{"formula": "wurtzite AlN", "case": "P_{Al} center, charge -3, spin 1/2, about C1 symmetry, nucleus: Al with 4 N at 1.82 to 1.89 Å, 3.13 Å from the atom with the most spin", "xc": "HSE06 hybrid DFT", "remark": "this charge is never the stable one", "quadrupole coupling constant C_Q(²⁷Al) [MHz]": -3.64, "electric field gradient asymmetry parameter": 0.75, "net unpaired spin inside the atomic Voronoi polyhedron [electrons]": 0.009, "s-orbital spin population in the atom's PAW sphere [electrons]": 0.005, "local p-channel spin population (PAW-sphere projection) [electrons]": 0.005, "d-projected spin magnetization within the atom's PAW sphere [electrons]": 0.002}
{"formula": "α-Al2O3", "sg": "R-3c", "case": "Mg on Al's site next to a vacancy of Al, charge -1, spin 1/2, about C1 symmetry, nucleus: Al with 6 O at 1.76 to 2.08 Å, 1.92 Å from the atom with the most spin", "xc": "HSE06 hybrid DFT", "remark": "the ground state is unsure", "quadrupole coupling constant C_Q(²⁷Al) [MHz]": -4.62, "electric field gradient asymmetry parameter": 0.46, "net unpaired spin inside the atomic Voronoi polyhedron [electrons]": -0.006, "s-orbital spin population in the atom's PAW sphere [electrons]": -0.002, "local p-channel spin population (PAW-sphere projection) [electrons]": -0.003, "d-projected spin magnetization within the atom's PAW sphere [electrons]": -0.001}